First-principles data

ScB5N6 [P3m1, no. 156] by TPSS -> calculated E_g (direct) 1.941 eV
Sr2LaCo3O7 [P2, no. 3] by PBE+U -> cell length a 3.990 Å, b-axis length 3.852 Å, unit cell dimension c 11.52 Å, ∠(a, c) of the conventional cell 90.40 °
SiO2 [P3121, no. 152], +1.2% biaxial strain in the (0001) plane by DFT-PBEsol -> elastic strain energy 0.873 meV atom⁻¹, average of the two in-plane principal stresses (tension taken as positive) 0.899 GPa
ordered W0.5Mo0.5Ru3 [P-6m2, no. 187] by PET-OMAD-S (machine-learned potential) -> stiffness matrix element C44 129.8 GPa, Poisson's ratio (Voigt–Reuss–Hill average) 0.298, longitudinal sound velocity v_l (polycrystalline) 6.083 km/s, S-wave velocity of the polycrystalline material 3.261 km/s, elastic-constant Debye temperature T_D 451.9 K
GaSb [Pa-3, no. 205], at 2 GPa by PBE+D3 (remark: doubtful: it includes the strain energy of another functional's geometry) -> H − H_WZ 43.83 meV atom⁻¹
TiAgIr2 [P4/mmm, no. 123] by PET-OMat-S (machine-learned potential) -> bulk modulus B_0 216 GPa
ordered Hg0.5Zn0.5Se [P3m1, no. 156] by PET-MAD-S 1.6 (machine-learned potential) (remark: without LO-TO splitting) -> highest phonon wavenumber at q = 0 (without LO–TO splitting) 206 cm-1
TlVGe2O6 [C2/c, no. 15] by PBE+U -> magnetic moment 0.2 μB/atom
Mn2Sb [P4/nmm], +4.5% shear strain between [001] and [110] by DFT-PBEsol (remark: not the ground state) -> shortest Sb nearest-neighbour distance 2.644 Å, largest Sb–ligand distance in the first coordination shell 2.749 Å
CdFe2O4 [I41/amd, no. 141], +4.5% shear strain between [110] and [001] by DFT (r2SCAN) (remark: doubtful) -> calculated energy band gap 1.0 eV [expt.: unstrained CdFe2O4 (Fd-3m): band gap = 2.3 eV]
trigonal Te [P3121, no. 152], +2% biaxial strain in the (0001) plane by hybrid DFT (HSE06) -> calculated energy band gap 0.8 eV [expt.: unstrained Te (hexagonal, P3121): band gap = 0.33 eV]
CaTl2Sn [P4/mmm, no. 123] by AM05 -> formation energy -0.3 eV/atom